Relaxed structures from a DFT study of Au at the coincidence interface of Mo(110) with N-terminated TiN(111)

They can include metastable forms and reference structures, such as a clean host or a free molecule. Learned potentials proposed many of the starting structures, and made any amorphous part.

A slab (AuMo83N52Ti39), relaxed in r2SCAN with the first 40 atoms held:
175
Lattice="7.2762 2.5725 0 -1.819 12.8626 0 0 0 32.88" pbc="T T F"
Ti 1.447 0.794 12.41
Ti 2.827 3.326 12.444
Ti 5.783 3.336 12.438
Ti 1.125 11.125 12.406
Ti 4.052 11.103 12.439
Ti 2.544 13.684 12.387
Ti 5.472 13.695 12.376
Ti -0.108 3.313 12.483
Ti 4.223 5.902 12.506
Ti -0.28 8.522 12.495
Ti 5.615 8.504 12.55
Ti 1.272 5.947 12.568
Ti 2.655 8.497 12.605
N 1.364 2.379 13.618
N 4.292 2.438 13.577
N 1.12 12.862 13.637
N 5.439 15.36 13.578
N 2.763 4.922 13.72
N 5.657 4.893 13.733
N -0.326 10.363 13.742
N 4.077 12.933 13.737
N -0.099 4.889 13.768
N 4.308 7.502 13.803
N 2.532 10.395 13.789
N 5.403 10.395 13.829
N 1.118 7.726 13.937
Mo 1.327 3.854 15.044
Mo 4.039 3.883 15.068
Mo 5.771 6.43 15.09
Mo 2.882 6.502 15.072
Mo 1.113 11.383 15.127
Mo 5.624 13.909 15.115
Mo 2.06 1.147 15.241
Mo 6.667 3.719 15.226
Mo -0.511 8.806 15.199
Mo 3.935 11.397 15.161
Mo 2.918 13.994 15.183
Mo 0.17 6.25 15.302
Mo 4.79 8.903 15.285
Mo 2.164 9.014 15.379
Au 5.558 10.15 4.603
N 1.367 2.514 6.516
N 4.307 2.51 6.504
N 5.701 5.101 6.54
N -0.31 10.193 6.537
N 1.098 12.775 6.503
N 4.038 12.771 6.519
N 5.428 15.361 6.501
N -0.17 5.089 6.582
N 2.764 5.09 6.555
N 1.228 7.628 6.594
N 4.166 7.653 6.59
N 2.636 10.183 6.564
N 5.578 10.197 6.559
Ti -0.102 1.632 7.294
Ti 2.838 1.625 7.285
Ti 1.311 4.197 7.344
Ti 4.24 4.207 7.315
Ti -0.382 11.925 7.296
Ti 2.553 11.913 7.32
Ti 3.95 14.499 7.29
Ti -0.186 6.748 7.437
Ti 2.71 6.769 7.395
Ti 5.644 6.782 7.38
Ti 1.151 9.343 7.375
Ti 4.059 9.324 7.421
Ti 5.49 11.97 7.365
N 1.432 0.793 8.798
N 2.817 3.378 8.838
N 5.765 3.371 8.812
N 1.161 11.055 8.84
N 2.554 13.644 8.799
N 5.497 13.63 8.809
N -0.118 3.371 8.869
N 1.286 5.938 8.9
N 4.218 5.94 8.892
N -0.246 8.486 8.891
N 2.695 8.496 8.908
N 5.626 8.504 8.913
N 4.1 11.052 8.865
Ti 1.371 2.465 9.954
Ti 4.319 2.479 9.959
Ti 5.704 5.049 9.977
Ti 2.758 5.059 10.014
Ti -0.298 10.203 10.003
Ti 2.643 10.202 10.035
Ti 1.106 12.772 9.96
Ti 4.031 12.776 9.981
Ti 5.438 15.339 9.958
Ti -0.168 5.066 10.076
Ti 1.254 7.641 10.112
Ti 4.182 7.643 10.104
Ti 5.593 10.207 10.055
N -0.067 1.633 11.196
N 2.873 1.641 11.174
N 4.272 4.203 11.226
N -0.345 11.936 11.178
N 2.589 11.937 11.21
N 5.527 11.936 11.246
N 3.993 14.506 11.171
N 1.329 4.202 11.272
N -0.211 6.78 11.335
N 2.729 6.773 11.339
N 5.67 6.768 11.302
N 1.195 9.361 11.299
N 4.121 9.355 11.333
Mo 2.981 2.506 17.338
Mo 5.728 2.489 17.34
Mo 0.259 2.511 17.375
Mo 2.099 5.074 17.388
Mo 4.807 5.091 17.383
Mo -0.624 12.755 17.373
Mo 2.094 12.763 17.406
Mo 4.815 12.762 17.417
Mo -0.645 5.048 17.468
Mo 1.176 7.622 17.494
Mo 3.909 7.619 17.484
Mo 0.254 10.207 17.453
Mo 2.999 10.229 17.519
Mo 5.719 10.215 17.492
Mo 2.083 1.206 19.626
Mo 1.2 3.771 19.638
Mo 3.922 3.774 19.625
Mo 6.641 3.776 19.618
Mo 2.977 14.069 19.646
Mo 0.274 6.337 19.682
Mo 3.008 6.34 19.664
Mo 5.74 6.336 19.656
Mo -0.659 8.916 19.677
Mo 2.078 8.92 19.694
Mo 4.816 8.911 19.696
Mo -1.58 11.501 19.652
Mo 1.145 11.499 19.662
Mo 3.882 11.502 19.678
Mo 0.26 2.484 21.862
Mo 2.982 2.488 21.876
Mo 5.708 2.482 21.882
Mo 2.092 5.046 21.887
Mo -0.637 5.055 21.89
Mo 4.813 5.055 21.865
Mo 1.181 7.629 21.895
Mo 3.909 7.628 21.897
Mo 0.266 10.218 21.882
Mo 2.994 10.208 21.888
Mo 5.723 10.216 21.902
Mo -0.653 12.787 21.865
Mo 2.085 12.804 21.882
Mo 4.815 12.791 21.886
Mo 2.104 1.186 24.103
Mo 1.192 3.777 24.11
Mo 3.937 3.762 24.126
Mo 6.64 3.79 24.05
Mo 0.269 6.345 24.138
Mo 3.003 6.346 24.139
Mo 5.745 6.345 24.149
Mo -0.661 8.916 24.115
Mo 4.808 8.915 24.143
Mo -1.578 11.523 24.119
Mo 1.159 11.485 24.061
Mo 3.865 11.511 24.133
Mo 2.991 14.068 24.146
Mo 2.065 8.92 24.155
Mo 0.357 2.435 26.23
Mo 3.067 2.574 26.188
Mo 2.113 5.064 26.235
Mo 4.877 5.051 26.211
Mo 2.929 10.216 26.214
Mo 5.695 10.201 26.235
Mo 0.168 10.255 26.235
Mo 4.742 12.685 26.199
Mo -0.633 5.049 26.259
Mo 1.17 7.642 26.258
Mo 3.908 7.631 26.257
Mo 0.597 12.756 26.401
Mo 5.362 15.378 26.405

A slab (AuMo83N52Ti39), relaxed in r2SCAN with the first 40 atoms held:
175
Lattice="7.2762 2.5725 0 -1.819 12.8626 0 0 0 32.88" pbc="T T F"
Ti 1.447 0.794 12.41
Ti 2.827 3.326 12.444
Ti 5.783 3.336 12.438
Ti 1.125 11.125 12.406
Ti 4.052 11.103 12.439
Ti 2.544 13.684 12.387
Ti 5.472 13.695 12.376
Ti -0.108 3.313 12.483
Ti 4.223 5.902 12.506
Ti -0.28 8.522 12.495
Ti 5.615 8.504 12.55
Ti 1.272 5.947 12.568
Ti 2.655 8.497 12.605
N 1.364 2.379 13.618
N 4.292 2.438 13.577
N 1.12 12.862 13.637
N 5.439 15.36 13.578
N 2.763 4.922 13.72
N 5.657 4.893 13.733
N -0.326 10.363 13.742
N 4.077 12.933 13.737
N -0.099 4.889 13.768
N 4.308 7.502 13.803
N 2.532 10.395 13.789
N 5.403 10.395 13.829
N 1.118 7.726 13.937
Mo 1.327 3.854 15.044
Mo 4.039 3.883 15.068
Mo 5.771 6.43 15.09
Mo 2.882 6.502 15.072
Mo 1.113 11.383 15.127
Mo 5.624 13.909 15.115
Mo 2.06 1.147 15.241
Mo 6.667 3.719 15.226
Mo -0.511 8.806 15.199
Mo 3.935 11.397 15.161
Mo 2.918 13.994 15.183
Mo 0.17 6.25 15.302
Mo 4.79 8.903 15.285
Mo 2.164 9.014 15.379
Au 4.227 2.543 4.542
N 1.365 2.506 6.526
N 4.314 2.511 6.496
N 5.693 5.093 6.543
N -0.298 10.193 6.531
N 1.092 12.787 6.507
N 4.041 12.775 6.519
N 5.424 15.354 6.508
N -0.168 5.08 6.576
N 2.767 5.09 6.561
N 1.234 7.636 6.584
N 4.167 7.646 6.586
N 2.639 10.2 6.556
N 5.577 10.196 6.571
Ti -0.114 1.626 7.31
Ti 2.792 1.599 7.326
Ti -0.376 11.898 7.299
Ti 2.562 11.906 7.317
Ti 5.512 11.901 7.337
Ti 4.003 14.448 7.329
Ti 1.296 4.21 7.353
Ti 4.229 4.266 7.356
Ti -0.229 6.782 7.393
Ti 2.701 6.796 7.393
Ti 5.643 6.8 7.375
Ti 1.169 9.345 7.36
Ti 4.107 9.351 7.381
N 1.435 0.8 8.797
N 2.826 3.375 8.841
N 5.766 3.375 8.818
N 1.157 11.06 8.836
N 5.493 13.641 8.805
N 2.554 13.655 8.798
N -0.114 3.371 8.87
N 1.287 5.932 8.909
N 4.219 5.93 8.885
N -0.249 8.488 8.887
N 2.69 8.491 8.908
N 5.625 8.495 8.91
N 4.09 11.056 8.866
Ti 1.372 2.478 9.969
Ti 4.324 2.484 9.958
Ti 2.757 5.06 10.021
Ti 5.71 5.055 9.992
Ti -0.308 10.204 9.991
Ti 2.64 10.195 10.023
Ti 1.111 12.772 9.969
Ti 4.033 12.774 9.979
Ti 5.446 15.355 9.969
Ti -0.168 5.07 10.066
Ti 1.244 7.635 10.1
Ti 4.174 7.64 10.095
Ti 5.588 10.203 10.056
N -0.065 1.635 11.202
N 2.876 1.642 11.177
N 4.272 4.205 11.23
N -0.344 11.934 11.179
N 2.589 11.935 11.209
N 5.526 11.935 11.243
N 3.994 14.506 11.172
N 1.327 4.205 11.275
N -0.213 6.779 11.333
N 2.728 6.774 11.337
N 5.669 6.772 11.301
N 1.193 9.36 11.293
N 4.118 9.353 11.329
Mo 2.981 2.506 17.338
Mo 5.728 2.489 17.34
Mo 0.258 2.511 17.375
Mo 2.099 5.073 17.388
Mo 4.807 5.09 17.383
Mo -0.624 12.755 17.373
Mo 2.094 12.763 17.407
Mo 4.815 12.762 17.417
Mo -0.646 5.048 17.468
Mo 1.176 7.622 17.494
Mo 3.909 7.619 17.484
Mo 0.254 10.207 17.453
Mo 2.999 10.229 17.519
Mo 5.719 10.215 17.492
Mo 2.083 1.206 19.626
Mo 1.2 3.771 19.638
Mo 3.922 3.774 19.625
Mo 6.641 3.776 19.618
Mo 2.977 14.069 19.646
Mo 0.274 6.337 19.682
Mo 3.008 6.34 19.664
Mo 5.74 6.336 19.655
Mo -0.659 8.916 19.677
Mo 2.078 8.92 19.694
Mo 4.816 8.911 19.696
Mo -1.58 11.501 19.652
Mo 1.145 11.498 19.662
Mo 3.882 11.502 19.678
Mo 0.26 2.484 21.862
Mo 2.982 2.488 21.876
Mo 5.708 2.482 21.882
Mo 2.092 5.046 21.887
Mo -0.637 5.055 21.89
Mo 4.813 5.055 21.865
Mo 1.181 7.628 21.895
Mo 3.909 7.628 21.897
Mo 0.266 10.218 21.883
Mo 2.994 10.208 21.888
Mo 5.723 10.216 21.902
Mo -0.653 12.787 21.865
Mo 2.085 12.804 21.882
Mo 4.815 12.791 21.886
Mo 2.104 1.186 24.103
Mo 1.192 3.777 24.11
Mo 3.937 3.762 24.126
Mo 6.64 3.79 24.05
Mo 0.269 6.345 24.138
Mo 3.003 6.346 24.139
Mo 5.745 6.345 24.149
Mo -0.661 8.916 24.115
Mo 4.808 8.915 24.143
Mo -1.578 11.523 24.119
Mo 1.158 11.485 24.061
Mo 3.865 11.51 24.133
Mo 2.992 14.068 24.146
Mo 2.065 8.92 24.155
Mo 0.356 2.435 26.23
Mo 3.066 2.573 26.188
Mo 2.113 5.064 26.235
Mo 4.877 5.051 26.211
Mo 2.929 10.216 26.214
Mo 5.695 10.2 26.235
Mo 0.168 10.255 26.235
Mo 4.741 12.684 26.199
Mo -0.633 5.049 26.259
Mo 1.17 7.641 26.258
Mo 3.908 7.631 26.257
Mo 0.597 12.755 26.401
Mo 5.362 15.377 26.405

A slab (AuMo83N52Ti39), relaxed in r2SCAN with the first 40 atoms held:
175
Lattice="7.2762 2.5725 0 -1.819 12.8626 0 0 0 32.88" pbc="T T F"
Ti 1.447 0.794 12.41
Ti 2.827 3.326 12.444
Ti 5.783 3.336 12.438
Ti 1.125 11.125 12.406
Ti 4.052 11.103 12.439
Ti 2.544 13.684 12.387
Ti 5.472 13.695 12.376
Ti -0.108 3.313 12.483
Ti 4.223 5.902 12.506
Ti -0.28 8.522 12.495
Ti 5.615 8.504 12.55
Ti 1.272 5.947 12.568
Ti 2.655 8.497 12.605
N 1.364 2.379 13.618
N 4.292 2.438 13.577
N 1.12 12.862 13.637
N 5.439 15.36 13.578
N 2.763 4.922 13.72
N 5.657 4.893 13.733
N -0.326 10.363 13.742
N 4.077 12.933 13.737
N -0.099 4.889 13.768
N 4.308 7.502 13.803
N 2.532 10.395 13.789
N 5.403 10.395 13.829
N 1.118 7.726 13.937
Mo 1.327 3.854 15.044
Mo 4.039 3.883 15.068
Mo 5.771 6.43 15.09
Mo 2.882 6.502 15.072
Mo 1.113 11.383 15.127
Mo 5.624 13.909 15.115
Mo 2.06 1.147 15.241
Mo 6.667 3.719 15.226
Mo -0.511 8.806 15.199
Mo 3.935 11.397 15.161
Mo 2.918 13.994 15.183
Mo 0.17 6.25 15.302
Mo 4.79 8.903 15.285
Mo 2.164 9.014 15.379
Au 5.367 15.317 4.536
N 1.357 2.515 6.523
N 4.305 2.497 6.514
N 5.704 5.093 6.541
N -0.295 10.198 6.538
N 1.088 12.771 6.511
N 4.034 12.78 6.519
N 5.435 15.364 6.49
N -0.174 5.085 6.576
N 2.769 5.088 6.556
N 1.236 7.632 6.584
N 4.168 7.646 6.583
N 2.639 10.192 6.554
N 5.575 10.205 6.574
Ti 2.823 1.621 7.301
Ti -0.113 1.688 7.335
Ti 1.303 4.223 7.345
Ti 4.231 4.207 7.326
Ti -0.334 11.874 7.336
Ti 2.565 11.898 7.317
Ti 5.503 11.909 7.343
Ti 3.91 14.459 7.327
Ti -0.231 6.782 7.393
Ti 2.708 6.784 7.387
Ti 5.638 6.799 7.374
Ti 1.176 9.332 7.365
Ti 4.11 9.348 7.382
N 1.432 0.797 8.804
N 2.823 3.377 8.842
N 5.772 3.37 8.814
N 1.155 11.062 8.83
N 2.557 13.65 8.796
N 5.497 13.642 8.814
N -0.116 3.364 8.86
N 1.287 5.93 8.905
N 4.218 5.935 8.893
N -0.248 8.487 8.89
N 2.688 8.494 8.908
N 5.623 8.496 8.909
N 4.091 11.058 8.864
Ti 1.377 2.471 9.968
Ti 4.322 2.489 9.97
Ti 2.76 5.06 10.011
Ti 5.702 5.053 9.989
Ti -0.305 10.2 10
Ti 2.638 10.198 10.024
Ti 1.112 12.781 9.972
Ti 4.039 12.774 9.98
Ti 5.442 15.347 9.956
Ti -0.169 5.063 10.066
Ti 1.245 7.633 10.099
Ti 4.173 7.643 10.094
Ti 5.589 10.202 10.056
N -0.066 1.635 11.2
N 2.875 1.642 11.179
N 4.271 4.205 11.23
N -0.344 11.936 11.18
N 2.59 11.935 11.21
N 5.527 11.934 11.244
N 3.996 14.506 11.173
N 1.328 4.204 11.273
N -0.213 6.778 11.332
N 2.727 6.774 11.336
N 5.669 6.771 11.3
N 1.194 9.358 11.295
N 4.118 9.353 11.329
Mo 2.981 2.505 17.338
Mo 5.728 2.488 17.341
Mo 0.258 2.51 17.375
Mo 2.098 5.073 17.388
Mo 4.806 5.09 17.383
Mo -0.624 12.754 17.374
Mo 2.093 12.762 17.407
Mo 4.814 12.761 17.417
Mo -0.646 5.047 17.468
Mo 1.176 7.622 17.494
Mo 3.908 7.618 17.484
Mo 0.254 10.206 17.453
Mo 2.999 10.228 17.519
Mo 5.718 10.214 17.492
Mo 2.082 1.205 19.626
Mo 1.199 3.77 19.638
Mo 3.921 3.773 19.625
Mo 6.64 3.775 19.618
Mo 2.976 14.068 19.646
Mo 0.274 6.336 19.682
Mo 3.007 6.339 19.663
Mo 5.739 6.335 19.655
Mo -0.66 8.915 19.677
Mo 2.078 8.919 19.694
Mo 4.816 8.91 19.696
Mo -1.581 11.5 19.652
Mo 1.144 11.497 19.662
Mo 3.881 11.501 19.678
Mo 0.259 2.482 21.862
Mo 2.981 2.487 21.877
Mo 5.708 2.481 21.882
Mo 2.091 5.045 21.887
Mo -0.638 5.054 21.89
Mo 4.812 5.054 21.865
Mo 1.18 7.627 21.895
Mo 3.908 7.627 21.897
Mo 0.266 10.217 21.882
Mo 2.994 10.207 21.888
Mo 5.722 10.215 21.902
Mo -0.654 12.786 21.865
Mo 2.084 12.803 21.882
Mo 4.814 12.789 21.886
Mo 6.639 3.788 24.05
Mo 2.102 1.184 24.104
Mo 1.192 3.776 24.11
Mo 3.936 3.761 24.126
Mo 0.268 6.345 24.139
Mo 3.003 6.345 24.139
Mo 5.744 6.344 24.149
Mo -0.662 8.915 24.115
Mo 4.808 8.914 24.144
Mo -1.58 11.521 24.118
Mo 1.158 11.484 24.061
Mo 3.864 11.509 24.133
Mo 2.99 14.067 24.146
Mo 2.065 8.919 24.155
Mo 0.356 2.436 26.231
Mo 3.067 2.574 26.188
Mo 4.877 5.05 26.211
Mo 2.112 5.064 26.235
Mo 2.929 10.214 26.215
Mo 5.694 10.201 26.235
Mo 0.169 10.256 26.235
Mo 4.743 12.685 26.199
Mo -0.634 5.048 26.26
Mo 1.169 7.64 26.258
Mo 3.908 7.63 26.258
Mo 0.601 12.756 26.403
Mo 5.365 15.378 26.403

A slab (AuMo83N52Ti39), relaxed in r2SCAN with the first 40 atoms held:
175
Lattice="7.2762 2.5725 0 -1.819 12.8626 0 0 0 32.88" pbc="T T F"
Ti 1.447 0.794 12.41
Ti 2.827 3.326 12.444
Ti 5.783 3.336 12.438
Ti 1.125 11.125 12.406
Ti 4.052 11.103 12.439
Ti 2.544 13.684 12.387
Ti 5.472 13.695 12.376
Ti -0.108 3.313 12.483
Ti 4.223 5.902 12.506
Ti -0.28 8.522 12.495
Ti 5.615 8.504 12.55
Ti 1.272 5.947 12.568
Ti 2.655 8.497 12.605
N 1.364 2.379 13.618
N 4.292 2.438 13.577
N 1.12 12.862 13.637
N 5.439 15.36 13.578
N 2.763 4.922 13.72
N 5.657 4.893 13.733
N -0.326 10.363 13.742
N 4.077 12.933 13.737
N -0.099 4.889 13.768
N 4.308 7.502 13.803
N 2.532 10.395 13.789
N 5.403 10.395 13.829
N 1.118 7.726 13.937
Mo 1.327 3.854 15.044
Mo 4.039 3.883 15.068
Mo 5.771 6.43 15.09
Mo 2.882 6.502 15.072
Mo 1.113 11.383 15.127
Mo 5.624 13.909 15.115
Mo 2.06 1.147 15.241
Mo 6.667 3.719 15.226
Mo -0.511 8.806 15.199
Mo 3.935 11.397 15.161
Mo 2.918 13.994 15.183
Mo 0.17 6.25 15.302
Mo 4.79 8.903 15.285
Mo 2.164 9.014 15.379
Au 3.917 14.445 3.203
Ti 3.935 14.473 5.626
N 4.28 2.51 6.376
N 4.022 12.759 6.393
N 5.427 15.355 6.353
N 1.359 2.486 6.542
N 5.707 5.087 6.544
N -0.309 10.205 6.538
N 1.069 12.771 6.509
N -0.171 5.086 6.59
N 2.775 5.074 6.57
N 1.239 7.648 6.6
N 4.172 7.651 6.595
N 2.631 10.222 6.574
N 5.572 10.224 6.583
Ti -0.124 1.566 7.257
Ti 2.878 1.617 7.261
Ti 1.303 4.19 7.337
Ti 4.26 4.159 7.274
Ti -0.455 11.916 7.26
Ti 2.567 11.97 7.288
Ti 5.463 11.961 7.296
Ti -0.233 6.795 7.388
Ti 2.711 6.776 7.381
Ti 5.644 6.789 7.369
Ti 1.168 9.363 7.368
Ti 4.103 9.365 7.376
N 1.4 0.777 8.786
N 2.833 3.36 8.826
N -0.115 3.383 8.889
N 5.758 3.435 8.874
N 1.295 5.932 8.92
N 4.218 5.951 8.91
N -0.232 8.477 8.908
N 2.697 8.497 8.921
N 5.627 8.504 8.92
N 1.162 11.043 8.861
N 4.093 11.074 8.853
N 2.499 13.617 8.852
N 5.549 13.596 8.868
Ti 4.335 2.438 9.877
Ti 1.367 2.451 9.944
Ti 4.026 12.794 9.907
Ti 5.408 15.318 9.887
Ti 2.77 5.051 10.001
Ti 5.704 5.057 9.964
Ti -0.295 10.186 9.991
Ti 2.644 10.204 10.023
Ti 1.087 12.743 9.958
Ti -0.157 5.069 10.059
Ti 1.255 7.634 10.097
Ti 4.177 7.651 10.086
Ti 5.599 10.208 10.054
N -0.065 1.629 11.196
N 2.876 1.642 11.165
N 4.27 4.203 11.228
N -0.357 11.936 11.181
N 2.593 11.938 11.206
N 5.518 11.936 11.243
N 3.989 14.502 11.153
N 1.332 4.199 11.268
N -0.209 6.779 11.335
N 2.733 6.769 11.338
N 5.67 6.776 11.307
N 1.201 9.355 11.303
N 4.123 9.356 11.33
Mo 2.982 2.508 17.339
Mo 5.729 2.49 17.34
Mo 0.26 2.512 17.376
Mo 2.099 5.074 17.389
Mo 4.808 5.091 17.383
Mo -0.624 12.757 17.373
Mo 2.093 12.764 17.407
Mo 4.815 12.763 17.417
Mo -0.645 5.048 17.468
Mo 1.177 7.623 17.493
Mo 3.91 7.619 17.484
Mo 0.254 10.208 17.452
Mo 2.999 10.23 17.518
Mo 5.719 10.216 17.491
Mo 2.083 1.208 19.627
Mo 1.2 3.772 19.638
Mo 3.922 3.776 19.626
Mo 6.642 3.778 19.619
Mo 2.977 14.071 19.646
Mo 0.274 6.339 19.682
Mo 3.008 6.342 19.664
Mo 5.74 6.338 19.656
Mo -0.659 8.917 19.677
Mo 2.078 8.922 19.693
Mo 4.816 8.913 19.696
Mo -1.58 11.503 19.651
Mo 1.145 11.5 19.661
Mo 3.882 11.503 19.678
Mo 0.261 2.486 21.862
Mo 2.983 2.49 21.877
Mo 5.709 2.484 21.882
Mo 2.093 5.048 21.887
Mo -0.637 5.057 21.89
Mo 4.814 5.057 21.865
Mo 1.181 7.63 21.895
Mo 3.909 7.63 21.897
Mo 0.267 10.22 21.882
Mo 2.994 10.21 21.888
Mo 5.723 10.218 21.902
Mo -0.653 12.789 21.865
Mo 2.085 12.806 21.882
Mo 4.815 12.793 21.885
Mo 2.104 1.187 24.105
Mo 1.192 3.779 24.11
Mo 3.938 3.764 24.126
Mo 6.64 3.792 24.05
Mo 0.269 6.348 24.138
Mo 3.004 6.348 24.139
Mo 5.745 6.348 24.149
Mo -0.661 8.918 24.115
Mo 4.809 8.918 24.143
Mo -1.579 11.524 24.119
Mo 1.159 11.487 24.061
Mo 3.865 11.513 24.133
Mo 2.991 14.07 24.146
Mo 2.066 8.922 24.155
Mo 0.358 2.439 26.23
Mo 3.068 2.578 26.189
Mo 2.114 5.066 26.235
Mo 4.879 5.054 26.211
Mo 2.93 10.218 26.214
Mo 5.696 10.203 26.234
Mo 0.169 10.259 26.234
Mo 4.743 12.689 26.198
Mo -0.632 5.051 26.259
Mo 1.17 7.644 26.257
Mo 3.909 7.633 26.257
Mo 0.599 12.759 26.402
Mo 5.364 15.381 26.404
